First-principles data

CaAgBr3 (R-3) by optB86b-vdW -> magnetic moment per atom 0.0 μB/atom